DFT results

Compound  Space group  Theory  Cohesive energy per volume by diffusion Monte Carlo [eV/Å³]
β-boron oxide  -  derived from r2SCAN and from diffusion Monte Carlo on cohesion (with LDA's fixed nodes)  0.898
CaSi2B2O8  P-1  derived from r2SCAN and from diffusion Monte Carlo on cohesion (with LDA's fixed nodes)  0.768